Computed values

Task: estimate the HSE06 hybrid DFT result for Al on Hf's site next to interstitial Cu in monoclinic HfO2 [P21/c] (charge -1, spin 1/2, about C1 symmetry, nucleus: Hf with 7 O at 2.08 to 2.28 Å and 1 Cu at 2.60 Å, 2.6 Å from the atom with the most spin) (remark: hardly checked against measurements for such a metal; this charge is never the stable one; the orbital term is left out, and may be large; the isotropic part lacks core polarization).
Answer: smallest-magnitude principal value of the ¹⁷⁷Hf hyperfine tensor 17.3 MHz, ¹⁷⁷Hf principal hyperfine coupling constant (middle by magnitude) 20.5 MHz and ¹⁷⁷Hf A-tensor eigenvalue of largest magnitude 43.1 MHz